First-principles data

compound  space group  functional  remark  average ε_∞  long-wavelength refractive index n_∞ averaged over polarisation directions
ZnPbF6  R-3  DFT (PBEsol)  doubtful  4.054  2.014